Computed values

- beta-gallium sesquioxide [C2/m, #12], Pd_Ga center, on the Ga site with 6 O neighbours at a mean 2.00 Å, net spin 0 μB at charge +1 and 1 μB at charge 0: DFT-r2SCAN (remark: such energies were too low in their lab check) vertical emission energy for recombination of a conduction band electron with the defect in charge state +1 0.17 eV, vertical optical transition energy for electron ionization at q = 0 2.32 eV